(101̄0)-oriented AuCuSb₂ surface (P3̄m1), slab thickness = 11.3 Å / DFT-PBEsol / work function Φ 4.44 eV
(112̄0)-oriented Si₂CGe surface (P3m1), slab thickness = 5.2 Å / DFT-PBE / work function Φ 4.60 eV